DFT results

[r2SCAN+rVV10] a free-standing (101) film of 8 cation layers cut from polar orthorhombic (Pca21) HfO2, polar axis c, 1×2 cell, with 1 × (OH⁻ added on the positive face and H⁺ added on the negative face) per 73 Å² cell (remark: not checked against measurements; includes the effect of the field from its faces' net charge): surface excess energy per unit area relative to the parent crystal and gaseous H2O at 0 K, averaged over both sides = 1.920 J m-2, E_rel w.r.t. monoclinic P21/c bulk and H2O(g) at 0 K = 590.0 meV per cation, E_ads per charge pair put on the faces of the bare film by taking up H2O (negative if favourable) = -4.085 eV
[HSE06 on r2SCAN+rVV10 geometries] vacuum-separated Hf0.5Zr0.5O2 (001) slab containing 6 cation planes and constructed from the non-centrosymmetric orthorhombic structure (space group Pca2_1), polar axis c, Hf and Zr in alternate planes, with 2 × (OH⁻ added on the positive face and H⁺ added on the negative face) per 26 Å² cell, faces named by its polarization as cut (remark: not checked against measurements; the film left that phase as it relaxed, and what it became depends on the search): surface excess energy per unit area relative to the parent crystal and gaseous H2O at 0 K, averaged over both sides = 0.210 J m-2, E_rel w.r.t. monoclinic P21/c bulk and H2O(g) at 0 K = 124.8 meV per cation
[r2SCAN on r2SCAN+rVV10 geometries] vacuum-separated ZrO2 (011) slab containing 8 cation planes and constructed from the non-centrosymmetric orthorhombic structure (space group Pca2_1), c as the polar axis, uptake of 1 HCl per surface in a 38 Å² cell (remark: not checked against measurements; includes the effect of the field from its faces' net charge; it may have no barrier to the lower form; only metastable): surface excess energy per unit area relative to the parent crystal and gaseous HCl at 0 K, averaged over both sides = 0.736 J m-2, E_rel w.r.t. monoclinic P21/c bulk and HCl(g) at 0 K = 267.3 meV per cation
[HSE06 on r2SCAN+rVV10 geometries] a free-standing (100) film of 2 cation layers cut from body-centred tetragonal (P42/mnm) AlN, indexed on a 5.3 × 5.3 × 3.1 Å cell, bare (remark: not checked against measurements; the film left that phase as it relaxed, and what it became depends on the search): surface excess energy per unit area relative to the parent crystal, averaged over both sides = 1.343 J m-2, energy relative to bulk wurtzite (P63mc) = 751.4 meV per cation, vacuum-level difference ΔE_vac between the two sides (absolute value) = 0.00 eV